DFT results

According to r2SCAN on r2SCAN+rVV10 geometries, a P atom (bonded to 3 Cl, and to Ni of the surface) of intact adsorbed PCl3 on pristine NiAl(110) (coverage = 1.08/nm2) (remark: at best metastable, as a reacted form is lower) has a Bader charge on P in the ground state of 1.41 e, a net Bader charge of the core-ionized phosphorus atom, core-hole charge included of 0.57 e and a Bader electrons gained by the adsorbate upon core-hole creation (overestimates the charge transfer) of 1.07.